## Sr5Sb2OS in P4/mmm
r²SCAN+rVV10 results
field gradient Vzz (Sb): 0.58 ×10²¹ V/m²
field gradient's asymmetry (Sb): 0.00
quadrupole coupling size (Sb): 7.68 MHz
highest NQR line (Sb): 2.30 MHz
field gradient Vzz (O): 4.75 ×10²¹ V/m²
field gradient's asymmetry (O): 0.00

## Cs3Pb2NpSe6 in C2/m
r²SCAN+rVV10 results
mean Bader basin volume (Cs): 38.1 Å³
mean Bader basin volume (Pb): 25.9 Å³
mean Bader basin volume (Np): 20.4 Å³
mean Bader basin volume (Se): 36.7 Å³

## Na3LiPb2O6 in C2/m
r2SCAN results
electron effective mass: 0.36 m_e

## Gd(OH)2Br in P21/m
r²SCAN+rVV10 shifted to the HSE06 gap results
refractive index at long wavelengths: 1.89
electronic permittivity: 3.58
refractive index at 589 nm: 1.92
birefringence at long wavelengths: 0.060
birefringence at 589 nm: 0.063
Abbe number: 46